DFT results

ordered HfGe₀.₄Si₀.₆O₄ [I4̄, #82] was studied in DFT-HSE06, where its computed bandgap equals 6.5 eV.

Within DFT-r2SCAN, LaAg₃O₄ [Pm3̄n, #223] is found to have a G-modulus of 26 GPa and an E of 73 GPa.